DFT results

| formula | case | functional | In-Sb distance at the transition state (a bond that the reaction forms) [Å] | Si-Cl distance at the transition state (a bond that the reaction forms) [Å] | Sb-Si distance at the transition state (a bond that the reaction breaks) [Å] | In-Cl distance at the transition state (a bond that the reaction breaks) [Å] | lower bound on the transition state's imaginary frequency [cm-1] |
|---|---|---|---|---|---|---|---|
| α-cristobalite SiO$_{2}$(101) terminated by 4.9 non-geminal single silanol groups per nm² | reaction O-InCl2* + Sb(SiMe3)3 → O-InCl(Sb(SiMe3)2)* + SiMe3Cl (ligand swap with a co-reactant; following O-H* + InCl3 → O-InCl2* + HCl; the grafted In is bonded to one O and one OH of the surface), surface cell area 1.63 nm² | r2SCAN+rVV10 | 2.72 | 2.79 | 2.91 | 3.66 | 116 |